First-principles data

free-standing (111) slab of monoclinic (P21/c) ZrO2 with 3 cation layers, nothing adsorbed on either face by r2SCAN+rVV10 (remark: not checked against measurements) => mean d(M–O_2c) at the surface 2.01 angstrom, mean Bader charge q_B of μ_2-O at the surface -1.26 e, mean d(M–O_3c) at the surface 2.16 angstrom, mean Bader charge q_B of μ_3-O at the surface -1.34 e, mean d(M–O_4c) at the surface 2.22 angstrom, mean Bader charge q_B of μ_4-O at the surface -1.35 e
wurtzite indium nitride in P63mc, Ni_In center by DD-RSH-CAM (remark: this charge state isn't settled) => nearest-neighbour Ni–N distance, charge state +3 1.90 angstrom, Ni off-site displacement, q = +3 0.84 angstrom, nearest-neighbour Ni–N distance, charge state 0 1.97 angstrom, Ni off-site displacement, q = 0 0.01 angstrom